First-principles data

* amorphous InGaO_x (In/Ga = 1/5), O atom (bonded to 3 Ga at 1.88 to 1.90 Å) (the higher in coupling of 2 such), defect-free quenched configuration #7: LAK on r2SCAN geometries (remark: such values missed their lab check; a learned potential made the glass) ¹⁷O C_Q 6.18 MHz